DFT results

formula, space group, system, theory, remark, result
non-crystalline Ta2O5 with 4.7 surface OH groups per square nanometer, -, "full inhibitor layer of butanethiol (bound by BuSH + OH* → C4H9S* + H2O), 1.27 nm² periodic slab, molecular surface concentration 3.1 nm⁻²", HSE06-D3(BJ)//r2SCAN+rVV10, r2SCAN+rVV10 missed its lab check on layers' densities and losses; one patch of a glass that a learned potential made; the full layer is unfavourable at 200 °C and 100 Pa; the slab has a lower form, average ΔE of reaction per molecule -0.25 eV; ΔE_rxn for re-adsorbing the most weakly bound molecule -0.38 eV
dissociation of TeO(OH)⁺ into TeO⁺ and OH in the gas phase, -, -, ωB97M-V//ωB97X-D3(BJ), not checked against measurements, ΔE_diss(0 K) 3.29 eV
NO adsorbed on Ir(111), -, -, rev-vdW-DF2, -, "ΔE_ZPE,ads 0.06 eV; Bader charge on the adsorbate (net) -0.52 e; work function shift on adsorption at 1 adsorbate per 1.03 nm² 0.17 eV; largest harmonic frequency of the adsorbed species 1453 1/cm"
oxygen vacancy near the interface of (0001)-oriented GaN with Al2O3, -, "1.7 Å into amorphous Al2O3 from interface 2 (N face, (000-1), of GaN), site bonded to 3 Al", TASK, one site in one model; the defect moves or rebonds away from this site; a lower structure may be missing; the same calculation in HSE06 missed its lab check, defect transition level (+2/0) above EV of GaN 1.81 eV
"Si(100)-(2×1), with one H on each dimer atom", -, "adsorbed product of the step Si-H* + MgCp2 → Si-Mg(C5H5)* + CpH, coverage 0.85 per nm²", r2SCAN on r2SCAN+rVV10 geometries, the product may have lower forms, "vacuum level (VL) shift due to the adsorbate, referenced to the adsorbate-free surface -0.30 eV"
bare TiN(100) versus amorphous HfO2 with 6.7 OH per nm², -, "initial uptake of MoO2Cl2 after the inhibitor 3-hexyne (100 Pa; a layer with a one-molecule gap in each cell wherever it stays), precursor at 10 Pa", transition-state theory on optB88-vdW//r2SCAN+rVV10 (no better than guessing on published processes), "r2SCAN+rVV10 missed its lab check on sticking probabilities; first steps on ideal surfaces, not a film's selectivity; one patch of a glass that a learned potential made; this approach missed its lab check on selectivity; uptake on TiN(100) is rough", "decades of uptake selectivity, TiN(100) over HfO2, at 250 °C 0.0; decades of uptake selectivity, TiN(100) over HfO2, at 400 °C 0.0; decades of uptake selectivity, TiN(100) over HfO2, at 550 °C 0.1"
elementary step CH3NC* + O* → CH2NC* + OH* on W(110), -, -, RPBE//rev-vdW-DF2, not checked against measurements, reaction energy for separately adsorbed reactants and products 1.44 eV
monoclinic hafnium oxide, No. 14, "As-for-O substitution, charge +2, spin 1/2, on the O site with 3 Hf at a mean 2.08 Å, about C1 symmetry, nucleus: O with 3 Hf at 2.09 to 2.21 Å and 1 As at 2.25 Å, 2.25 Å from the atom with the most spin", PBEsol on HSE06 geometries, this charge is never the stable one, isotropic ¹⁷O hyperfine constant A_iso -17.3 MHz; anisotropic ¹⁷O hyperfine coupling constant b (A∥ = a + 2b) -8.66 MHz; ¹⁷O quadrupole coupling constant 2.10 MHz; ∫(ρ↑ − ρ↓) dV over the atom's Voronoi cell 0.059 electrons
α-Al2O3, R-3c, "Ga on Al's site, net spin 1 μB at charge -1 and 0 μB at charge -2", DD-r2SCAN, one charge is never the lowest (negative U), mass-weighted displacement ΔQ between charge states -1 and -2 2.77 amu^½ Å; maximum displacement of any atom between the q = -1 and q = -2 geometries 0.26 Å
zinc-blende ZnSe, F-43m, interstitial Li, r2SCAN with HSE06 band edges, a lower state may be missing, highest stable charge state 1 e; lowest stable net charge 0.00 e
"H/Ge(001)-(2×1), H-covered everywhere but the reaction site", -, "reaction SiH3CH3(g) → SiH3* + CH3* (dissociative adsorption) at the two atoms of one dimer (bare Ge and bare Ge), A = 2.56 nm² per surface cell", HSE06-D3(BJ)//r2SCAN+rVV10 with a ωB97M-V cluster correction, not checked against measurements, "adsorption energy before reaction (negative if bound) -0.57 eV; energy of reaction, from isolated reactants to product -1.66 eV"
Mo(CH3C(CH2)(CH3)N) adsorbed on Mo(321), -, -, rev-vdW-DF2, -, Bader charge on the adsorbate (net) -1.16 e; work function shift on adsorption at 1 adsorbate per 1.11 nm² -0.49 eV; largest harmonic frequency of the adsorbed species 3006 1/cm
wurtzite GaN, P63mc, "Fe on Ga's site next to a vacancy of N, charge +2, spin 2, about Cs symmetry, nucleus: Ga with 4 N at 1.92 to 1.95 Å, 3.24 Å from the atom with the most spin", DFT-HSE06, -, ∫(ρ↑ − ρ↓) dV over the atom's Voronoi cell 0.008 electrons; s contribution to the site's PAW-sphere spin magnetisation 0.003 electrons; p-orbital spin population in the atom's PAW sphere 0.006 electrons; d-orbital spin population in the atom's PAW sphere 0.003 electrons
HCHO adsorbed on Ru(0001) bearing a monolayer H overlayer in fcc hollows, -, "molecular adsorbate, areal density 0.99 nm⁻²", r2SCAN+rVV10, "at best metastable, as a reacted form is lower in r2SCAN+rVV10", "slab deformation energy 0.01 eV; deformation energy of the adsorbate 0.00 eV; interaction energy of adsorbate and substrate frozen in their adsorbed geometries -0.25 eV; E_ads,nl (nonlocal dispersion part of the adsorption energy) -0.15 eV; zero-point vibrational energy difference upon adsorption 0.03 eV; highest adsorbate harmonic frequency 2923 1/cm"
polar orthorhombic (Pca21) Hf0.5Zr0.5O2 with Lu on 3.12% of the cation sites and Ta on 3.12% of the cation sites, -, "stress-free, one quasi-random Hf15Zr15LuTaO64 cell, uniform polarization reversal with the polar and spacer layers swapping roles", DFT-PBEsol, the same calculation in r2SCAN+rVV10 missed its lab check; another path to the same state is lower; real films switch at far lower fields, "Ec,int from the path's maximum slope, forward direction 15.3 MV/cm; intrinsic coercive field from the maximum slope of the switching path, backward 15.8 MV/cm"
amorphous oxide of In and Zn in the atomic ratio 1:1, -, "O atom (bonded to 1 In and 2 Zn at 1.94 to 2.08 Å), pristine, quenched model 2", LAK on r2SCAN geometries, such values missed their lab check; a learned potential made the glass, C_Q(¹⁷O) 3.15 MHz
pair of neutral Cr and Hg atoms in vacuum, -, "spin-polarized (unrestricted), lowest state found", scalar-relativistic r2SCAN, -, Nα − Nβ at R = 0.3 Å 0.00; Nα − Nβ at R = 0.35 Å 0.00; Nα − Nβ at R = 0.4 Å 0.00; Nα − Nβ at R = 0.45 Å 0.00; Nα − Nβ at R = 0.5 Å 0.00; Nα − Nβ at R = 0.6 Å 2
antipolar orthorhombic (Pbca) Hf0.5Zr0.5O2 with Ti on 6.25% of the cation sites, -, "clamped to the polar phase's (001) plane at -2% biaxial strain, in its own lowest orientation, one quasi-random Hf15Zr15Ti2O64 cell", DFT-PBEsol, not checked against measurements, "min(apc, bpc, cpc) 4.914 Å; length of the middle pseudocubic axis 5.129 Å; longest edge of the pseudocubic cell 5.219 Å"
"the aqueous conversion of [MoO2(HPO4)(OH)(H2O)2]⁻ (distorted octahedral, singlet, ligand bound by 1 phosphoryl O, protonated at phosphoryl O) to [MoO2(HPO4)(OH)]⁻ (trigonal bipyramidal, singlet, ligand bound by 2 phosphoryl O, protonated at phosphoryl O)", -, "balanced by liquid water; ligand, in any protonation state: phosphate", PBE0-D3(BJ)/SMD//B3LYP-D4 with no outer waters, not checked against measurements, standard ΔG at 25 °C -17.5 kJ/mol
"(100) crystal plane of beta-phase ZrF4, as a surface", -, "top Zr atom (originally bonded to 6 F) carrying 3 Me2amd (the surface has 3 F fewer; Me2amd = N,N'-dimethylacetamidinate), surface area of 1.54 nm² per cell", r2SCAN+rVV10, a state may be metastable, q_Bader(Zr) 2.58 e; total ligand charge by Bader partitioning -1.44 e; Zr atom outward displacement 2.08 Å; shortest Zr–surface bond length 2.16 Å; number of surface atoms still bonded to the Zr atom 2
single Zn-for-Ir substitution 0.6 Å under the terminating Si plane of IrSi(011), -, b < a < c setting, BEEF-vdW on rescaled rev-vdW-DF2 geometries, the same calculation in rev-vdW-DF2 missed its lab check on pure metals, substitution energy of Zn for Ir relative to bulk Zn and bulk Ir 0.84 eV
Re, P63/mmc, As on Re's site at the I2 stacking fault on (0001), DFT-r2SCAN, this method missed its lab check; the reference site may not be converged, Δγ per 1% of sites (dilute random solution estimate) 28.1 mJ/m²
Gd-doped polar orthorhombic ZrO2 (Pca2₁) with Gd on 6.25% of cation sites and charge-compensating vacancies on 1.56% of O sites, -, "ε = -2% (biaxial), (111) film, Zr30Gd2O63 SQS supercell, uniform P reversal along the tetragonal-mediated path", r2SCAN+rVV10, the polar phase is strongly distorted, average relative displacement of anions and cations on polarization reversal 0.454 Å; effective charge of an anion over its travel -2.01 e
In adatom on free-standing DV-graphene, -, -, RPBE on r2SCAN+rVV10 geometries, the same calculation in r2SCAN+rVV10 missed its lab check, "binding energy at the most stable site, relative to the free atom (positive = bound) 0.71 eV; ETS − E_free atom for penetration through the sheet -0.18 eV; most favourable site energy, adatom on the perfect sheet taken as zero -0.35 eV; energy at the top of the pass-through path measured from the adatom state on the pristine monolayer 0.19 eV"